DFT results

Q: What does ωB97M-V/SMD//B3LYP-D4 give for the second reaction intermediate for cleavage of the Si–N bond in Si(NH2)3-NHSiH3 (silicon nitride cluster model) by H2F3⁻ in aqueous solution (3 further explicit waters, etchant at 1 mol/L, associative path; at this point: adduct)?
A: The Si-N Wiberg bond order (bond to the leaving group) is 0.53, the intrinsic atomic orbital charge on the central Si is 1.77 e, the intrinsic atomic orbital charge on the leaving N is -0.99 e and the Si-F Wiberg bond order (new bond) is 0.48.

Q: What does ωB97M-V/SMD//B3LYP-D4 give for the first transition state in the aqueous cleavage of the Si-N bond of Si(OH)3-NH2 (a cluster model of silicon nitride) by F⁻ with NH4⁺ (3 further explicit waters, etchant at 1 mol/L, its parts already together, associative path; at this point: Si-F forms and H transfer)?
A: The Si-N Wiberg bond order (bond to the leaving group) is 0.46, the intrinsic atomic orbital charge on the central Si is 1.85 e, the intrinsic atomic orbital charge on the leaving N is -0.78 e and the Si-F Wiberg bond order (forming bond) is 0.19.